First-principles data

r²SCAN+rVV10 predicts that a free-standing (211) film of 5 cation layers cut from antipolar orthorhombic (Pbca) HfO2 (indexed on a 10.0 × 5.2 × 5.0 Å cell, at +3% biaxial strain, bare) (remark: not checked against measurements) has an interlayer separation Δz between cation planes 1 and 2 (plane 1 on the higher-vacuum-level side) of 2.864 Å, an interlayer separation Δz between cation planes 2 and 3 (plane 1 on the higher-vacuum-level side) of 2.833 Å, an interlayer separation Δz between cation planes 3 and 4 (plane 1 on the higher-vacuum-level side) of 2.850 Å and an interlayer separation Δz between cation planes 4 and 5 (plane 1 on the higher-vacuum-level side) of 2.861 Å. r²SCAN+rVV10 predicts that a free-standing ZrO$_{2}$ slab (parent phase: tetragonal P42/nmc, orientation: (100), cation layers: 8) (indexed with a = 3.6 Å, b = 3.6 Å, c = 5.2 Å, coverage of 3 HF per 37 Å² on each surface) (remark: not checked against measurements; it may have no barrier to the lower form; sensitive to the arrangement of H; only metastable) has an interlayer separation Δz between cation planes 1 and 2 (plane 1 on the higher-vacuum-level side) of 1.753 Å, an interlayer separation Δz between cation planes 2 and 3 (plane 1 on the higher-vacuum-level side) of 1.808 Å, an interlayer separation Δz between cation planes 3 and 4 (plane 1 on the higher-vacuum-level side) of 1.783 Å, an interlayer separation Δz between cation planes 4 and 5 (plane 1 on the higher-vacuum-level side) of 1.803 Å, an interlayer separation Δz between cation planes 5 and 6 (plane 1 on the higher-vacuum-level side) of 1.834 Å and an interlayer separation Δz between cation planes 6 and 7 (plane 1 on the higher-vacuum-level side) of 1.838 Å. r²SCAN+rVV10 gives a free-standing (210) film of 5 cation layers cut from antipolar orthorhombic (Pbca) Hf0.5Zr0.5O2 (indexed on a 10.0 × 5.2 × 5.1 Å cell, Hf and Zr in alternate planes, bare) (remark: not checked against measurements) an interlayer separation Δz between cation planes 1 and 2 (plane 1 on the higher-vacuum-level side) of 1.850 Å, an interlayer separation Δz between cation planes 2 and 3 (plane 1 on the higher-vacuum-level side) of 1.619 Å, an interlayer separation Δz between cation planes 3 and 4 (plane 1 on the higher-vacuum-level side) of 2.181 Å and an interlayer separation Δz between cation planes 4 and 5 (plane 1 on the higher-vacuum-level side) of 1.311 Å. r²SCAN+rVV10 gives an unsupported (100) slab of rutile TiO$_{2}$ (space group P42/mnm) containing 6 cation layers (2×2 periodicity, 3 × (oxygen exchanged for NH) on each of the two faces per 54 Å² cell) (remark: not checked against measurements; sensitive to the arrangement of H) an interlayer separation Δz between cation planes 1 and 2 (plane 1 on the higher-vacuum-level side) of 2.196 Å, an interlayer separation Δz between cation planes 2 and 3 (plane 1 on the higher-vacuum-level side) of 2.319 Å, an interlayer separation Δz between cation planes 3 and 4 (plane 1 on the higher-vacuum-level side) of 2.286 Å, an interlayer separation Δz between cation planes 4 and 5 (plane 1 on the higher-vacuum-level side) of 2.321 Å and an interlayer separation Δz between cation planes 5 and 6 (plane 1 on the higher-vacuum-level side) of 2.195 Å.